Simulation summary

tetragonal scheelite BVO in I41/a was studied in r2SCAN+D3, where its magnetic moment per atom equals 0.00 μB/atom.